DFT results

With DFT-r2SCAN, we obtain for tin antimonide (SnSb) (space group P6/mmm) a lattice constant a of 3.248 Å, a lattice constant c of 6.161 Å, a density of 7.093 g/cm³, a mean distance to the nearest neighbour of 3.080 Å, a shortest distance from Sb to its first shell of neighbours of 3.080 Å and a longest distance from Sb to its first shell of neighbours of 3.248 Å. Measurements on SnSb (phase not stated) find a density of 6.94 g/cm³.

With PBE0@PBE, we obtain for ordered W0.75Mo0.25SeTe (space group Pmm2) (+1% strain applied along the [001] axis) a calculated band gap of 1.73 eV.

Calculations on V2ZrTi2N5 (space group Cm) with PET-OMat-S (machine-learned potential) yield a formation energy of -1.44 eV per atom.

With DFT-r2SCAN, we obtain for ordered Hg0.5Zn0.5O (space group Cmmm) (+3.6% strain applied along the [100] axis) a volume of 15.4 Å³ per atom.

With DFT (LDA), we obtain for Ru3Ni (space group Immm) (at 3 GPa) a density of states within about 0.2 eV of the Fermi level of 1.099 states/eV per atom and a mean Fermi velocity of 3.506 10⁵ m/s.

With GFN1-xTB (tight binding), we obtain for 2H-Si0.5Ge0.5 (biaxial ε_∥ = +2.4%, (11-20) plane) an energy relative to the unstrained cell of 12.05 meV/atom and a mean in-plane stress, positive in tension of 3.350 GPa.

With vdW-DF-C09, we obtain for CrVS4 (space group P-6m2) (under +2.25% shear between [11-20] and [0001]) a magnetic moment of 0.07 μB per atom.

With DFT-PBE, we obtain for ordered InP0.2As0.4Sb0.4 (space group Cm) a density of 5.258 g/cm³, a mean distance to the nearest neighbour of 2.686 Å, a lattice constant a of 23.22 Å, a lattice constant b of 4.470 Å, a lattice constant c of 6.314 Å and a β of the conventional cell of 105.8 °.